First-principles data

monoclinic zirconium(IV) oxide, magnesium dopant on a zirconium site complexed with a carbon dopant on an oxygen site, charge +1, spin 1/2, on the O site with 3 Zr at a mean 2.09 Å, about C1 symmetry, nucleus: Zr with 6 O at 2.02 to 2.33 Å and 1 C at 2.36 Å, 2.36 Å from the atom with the most spin; hybrid DFT (HSE06) (remark: this charge is never the stable one); e²qQ/h (⁹¹Zr) 35.4 MHz; EFG asymmetry parameter η 0.56; atomic spin population (Voronoi partitioning) 0.094 electrons; s-orbital spin population in the atom's PAW sphere 0.009 electrons; Np↑ − Np↓ in the atom's PAW sphere 0.003 electrons; atomic d spin population ρd (PAW sphere) 0.066 electrons
aluminium nitride, zirconium dopant on an aluminum site, charge 0, spin 1/2, about Cs symmetry, nucleus: Zr with 5 N at 2.06 to 2.74 Å, part of the defect and with the most spin; DD-PBE0 on HSE06 geometries (remark: not checked against measurements); e²qQ/h (⁹¹Zr) -22.8 MHz
hafnium zirconate (Pc, No. 7), hydrogen interstitial defect complexed with a lanthanum dopant on a hafnium site, polar orthorhombic phase, Hf and Zr in alternate (001) planes, charge +1, spin 1/2, about C1 symmetry, nucleus: Zr with 7 O at 2.02 to 2.30 Å, 4.01 Å from the atom with the most spin; PBEsol on HSE06 geometries (remark: a lower, rearranged state exists); e²qQ/h (⁹¹Zr) 24.8 MHz; atomic spin population (Voronoi partitioning) 0.009 electrons
alpha-Al2O3 (R-3c), La on Al's site next to Zr on Al's site, charge +2, spin 1/2, about C1 symmetry, nucleus: Zr with 6 O at 2.00 to 2.10 Å, part of the defect, 5.41 Å from the atom with the most spin; r2SCAN on HSE06 geometries; e²qQ/h (⁹¹Zr) -29.8 MHz; atomic spin population (Voronoi partitioning) 0.000 electrons
zircon-type ZrSiO4, phosphorus dopant on a silicon site complexed with a fluorine dopant on an oxygen site, charge -1, spin 1/2, about C1 symmetry, nucleus: Zr with 7 O at 2.14 to 2.33 Å and 1 F at 2.18 Å, with the most spin; PBEsol on HSE06 geometries (remark: not checked against measurements; this charge is never the stable one); e²qQ/h (⁹¹Zr) -25.3 MHz
alpha-quartz silicon(IV) oxide, zirconium dopant on a silicon site complexed with a sulfur dopant on an oxygen site, charge -1, spin 1/2, about C1 symmetry, nucleus: Zr with 3 O at 1.97 to 2.00 Å and 1 S at 2.47 Å, part of the defect and with the most spin; r2SCAN on HSE06 geometries (remark: not checked against measurements); e²qQ/h (⁹¹Zr) -48.6 MHz